Simulation summary

Q: What does RPBE on r²SCAN geometries give for Ti on Al's site at the antiphase boundary on (112) in NiAl (Pm-3m) (with a shift of 1/2[11-1]) (remark: not checked against measurements)?
A: The segregation energy at the site closest to the fault plane (negative = bound) is -0.187 eV.

Task: estimate the BEEF-vdW on rescaled rev-vdW-DF2 geometries result for W_Co in CoSi(100) (Co/Si-terminated, site depth 0.1 Å) (remark: the same calculation in rev-vdW-DF2 missed its lab check on pure metals).
Answer: E_segr from a like site at 4.3 Å depth to this site (negative if exothermic) -0.30 eV

Task: estimate the HSE06 on r²SCAN geometries result for P substituting for N at a prismatic stacking fault (PSF) on (11-20) in AlN (#186) (shift vector 1/2[1-101], supercell charge 0) (remark: not checked against measurements).
Answer: segregation energy at the site closest to the fault plane (negative = bound) -0.537 eV

Task: estimate the PBEsol on r²SCAN geometries result for Ga_Si at the (0001) stacking fault in TaSi2 (#180) (one half-crystal displaced by 1/6[2-1-10] relative to the other) (remark: not checked against measurements).
Answer: segregation energy at the site closest to the fault plane (negative = bound) 0.036 eV

Task: estimate the r²SCAN result for Os substituting for W at the unstable stacking fault for 1/2[11-1] slip on (112) in W (#229) (remark: not checked against measurements).
Answer: segregation energy at the site closest to the fault plane (negative = bound) -0.883 eV

Q: What does HSE06 on r²SCAN geometries (VASP) give for Sn substituting for Ga at the (111) coherent twin boundary in GaP (#216) (rotational twin, charge state +1) (remark: not checked against measurements; uncertain by about 0.005 eV from the potential step across the fault)?
A: The dopant segregation energy at the site closest to the fault plane, taken from the side of the polar fault with the lower dopant energy, negative values meaning segregation is favored is -0.019 eV.

Task: estimate the PBEsol on rescaled r²SCAN geometries (VASP) result for Al substituting for Si at the (111) coherent twin boundary in Si (#227) (in the q = -1 charge state) (remark: not checked against measurements).
Answer: segregation energy at the site closest to the fault plane (negative = bound) -0.023 eV

Task: estimate the r²SCAN (VASP) result for the helium interstitial (He_i) at a (0001) double Shockley SF (DSSF) with (6,2) stacking in SiC (#186) (4H polytype, Zhdanov notation read towards the Si face, charge state 0) (remark: not checked against measurements).
Answer: minimum segregation energy over sites in or beside the fault (negative for attraction) 0.569 eV